First-principles data

HSE06 hybrid DFT predicts that ordered Cs0.25Na1.75S5 in P21/c has an E_f of -0.56 eV per atom.
r2SCAN meta-GGA predicts that thortveitite (Sc2Si2O7) in C2/m has a bulk modulus B0 of 173 GPa.
r²SCAN+rVV10 predicts that HgGeSe(111) in P21/m (remark: perhaps lowered by a distortion) has an E_surf of 0.38 J/m².
HSE06 hybrid DFT gives Os2PbO6 in P-31m a total magnetic moment per atom of 0.00 Bohr magnetons per atom.
HSE06 hybrid DFT predicts that Ni2Ba2O5 in I41/amd has a calculated band gap of 2.82 eV.
r²SCAN+rVV10 gives SnLu2O4 in I4/m a total magnetic moment per atom of 0.00 Bohr magnetons per atom.
r2SCAN meta-GGA gives MoTa2N5 in P21/c (treated as non-magnetic) a cell volume per atom of 12.6 Å³/atom.
r²SCAN+U gives Fe3Si4O12 in P-1 an E_f of -2.55 eV per atom.